InGaZnO4 in the amorphous phase, O atom (bonded to 2 In, 1 Ga and 1 Zn; 3.34 Å from the defect) at interstitial H (charge -1; as H on metal; nearest metals Ga at 1.6 Å, Zn at 1.7 Å, In at 2.9 Å, Zn at 3.0 Å and Zn at 3.5 Å) by LAK on r2SCAN geometries (remark: such values missed their lab check; a learned potential made the glass; usually not the lowest form at this charge; includes a lasting rearrangement of the glass) → ¹⁷O quadrupolar coupling constant C_Q 1.25 MHz